Simulation summary

[r²SCAN+rVV10] Li2 N2 Sn1 (No. 164): density = 5.38 g/cm³, ΔE vs. competing phases = -81 meV/atom, E_coh per atom = 3.69 eV per atom
[r2SCAN] Cr1 Cu1 Rb1 S3 (No. 63): density = 3.91 g/cm³, ΔE vs. competing phases = 51 meV/atom, E_coh per atom = 3.73 eV per atom, total DOS at the Fermi energy = 0.55 per eV per atom
[r²SCAN+rVV10] Ag17 Ba2 (No. 166): density = 9.12 g/cm³, ΔE vs. competing phases = 1 meV/atom, E_coh per atom = 3.16 eV per atom, total DOS at the Fermi energy = 0.23 per eV per atom
[r²SCAN+rVV10] Lu2NBr2 (P-3m1): density = 8.42 g/cm³, ΔE vs. competing phases = 15 meV/atom, E_coh per atom = 5.33 eV per atom, total DOS at the Fermi energy = 0.26 per eV per atom
[r2SCAN] AgLuS2 (P21/c): density = 6.68 g/cm³, E_coh per atom = 4.77 eV per atom
[r²SCAN+U] Co1 O4 V1 (No. 109): density = 5.22 g/cm³, ΔE vs. competing phases = 76 meV/atom
[r2SCAN] Gd2 Pb1 (No. 194): density = 9.88 g/cm³, ΔE vs. competing phases = -16 meV/atom, E_coh per atom = 4.26 eV per atom, total DOS at the Fermi energy = 0.21 per eV per atom
[r²SCAN+rVV10] Br2 Cs1 Rb1 (No. 225): density = 4.30 g/cm³, ΔE vs. competing phases = 10 meV/atom, E_coh per atom = 3.15 eV per atom